DFT results

Within PET-OMat-S (machine-learned potential), a neutral S vacancy in HfTi2Ag2S6 in P-31m, no. 162 (33-atom supercell, referenced to the pure elements) is found to have a defect formation energy of 2.23 eV.

Within DFT-HSE06, Zr6CO2 in P-31m, no. 162 is found to have a formation energy per atom of -1.47 eV atom⁻¹.

HfPdCo5Ge4 in Amm2, no. 38 was studied in AM05 (remark: doubtful: it includes the strain energy of another functional's geometry), where its energy relative to the composition-weighted average of Co6HfGe4 and Pd6HfGe4 in their P-6m2 forms equals 23.61 meV per atom.

The (010) surface of Fe5Ga in C2/m (8.0 Å film) was studied in DFT-PBEsol, where its surface energy γ equals 2.53 J/m^2.

A neutral Ag vacancy (next to 3 P) in Ag2Eu2PAs in P-6m2, no. 187 (24 atoms per supercell) was studied in DFT-PBEsol (remark: doubtful: the average over energy may be far from the value at the Fermi level itself, and can even change the other way), where its near-Fermi-level density of states (DOS, window half-width ≈ 0.4 eV) equals 2.735 states/eV per atom.

Within DFT (LDA), the (11-20) surface of MgZn2N2 in P-3m1 (6.6 Å film) is found to have a calculated energy band gap of 0.71 eV.

Ir-site Sr in IrN2 in P2_1/c, no. 14 (1/12 substitution) was studied in SevenNet-0 (machine-learned potential), where its energy of substitution equals -2.87 eV.

Ge-site In (next to 2 Ge, 3 Si, 3 Ti and 2 Zr) in Ti3ZrGe3Si5 in P2, no. 3 (1/9 substitution) was studied in DFT-PBEsol, where its near-Fermi-level density of states (DOS, window half-width ≈ 0.4 eV) equals 0.402 states/eV per atom.

Within DFT-PBEsol, Fe-site Te in Fe2O3 in R-3c, no. 167 (1/16 substitution) (remark: doubtful: the cells may be in different spin or electronic states, so their differences needn't come from the stated change) is found to have an energy of substitution of 4.82 eV.

In5Ga3 in Fmmm was studied in DFT-PBEsol, where its bulk modulus K equals 49 GPa.

A (001) film of LaPtGa2 (about 9 Å thick (on the ordered crystal's own axes)) was studied in optB88-vdW, where its work function equals 4.06 eV.

Within DFT-PBEsol, TiIn3Sc3Se8 in R-3m, no. 166 is found to have a formation energy per atom of -1.17 eV atom⁻¹.

Cd-site In in CdFr2Te2 in Ibam, no. 72 (1/6 substitution) was studied in r2SCAN50, where its calculated HOMO-LUMO gap equals 2.315 eV, its total spin magnetic moment of the cell equals 1 μB and its largest atomic spin magnetic moment equals 0.220 μB.

Fe2Si in P-3m1 was studied in DFT-r2SCAN (remark: doubtful: the cells may be in different spin or electronic states, so their differences needn't come from the stated change), where its cell parameter a equals 3.905 Å and its lattice parameter c equals 4.825 Å. In the lab, Fe2Si (P-3m1) shows a = 4.052 Å (hexagonal).

The (10-11) surface of Cr2Pd2C in R-3m (7.2 Å film) was studied in r2SCAN+rVV10 (remark: doubtful: the run may have ended in a false, metastable or unconverged electronic or spin state), where its work function equals 4.58 eV.

Within N12, Ge-site Pb in Mn3GeC in R-3m, no. 166 (1/7 substitution) (remark: doubtful: it includes the strain energy of another functional's geometry) is found to have an energy of substitution of 1.01 eV.

Mn2NbZr in P4/mmm, no. 123 was studied in DFT-PBEsol, where its net spin moment equals 0.10 μB per atom.

Within DFT-PBEsol, L12 Pd3Ti in Pm-3m, no. 221 is found to have a near-Fermi-level density of states (DOS, window half-width ≈ 0.4 eV) of 0.843 states/eV per atom.

Within DFT-r2SCAN, a neutral Zr vacancy in Hf3ZrP4 in P3m1 (32-atom cell) is found to have a near-Fermi-level density of states (DOS, window half-width ≈ 0.4 eV) of 0.324 states/eV per atom.

Te-site I in Cu2AgSbTe4 in I-42m, no. 121 (1/20 substitution) was studied in DFT-r2SCAN, where its near-Fermi-level density of states (DOS, window half-width ≈ 0.4 eV) equals 0.344 states/eV per atom.

Within HSE06+D3, InYI6 in C2, no. 5 is found to have a cell volume per atom of 43.4 Å³ per atom.

Within MACE-MPA-0 (machine-learned potential), the (001) surface of Pt8Cr2V in Immm, no. 71 (17.3 Å thin film) is found to have a surface energy γ of 1.83 J/m^2.

The (010) surface of CsHgFCl2 in P21/m (9.0 Å film) was studied in DFT-HSE06 (remark: doubtful: it includes the strain energy of another functional's geometry), where its surface energy γ equals 0.08 J/m^2.

Rh-site Cu in AuRh3La2 in R-3m, no. 166 (1/12 substitution) was studied in DFT-r2SCAN, where its near-Fermi-level density of states (DOS, window half-width ≈ 0.4 eV) equals 0.619 states/eV per atom.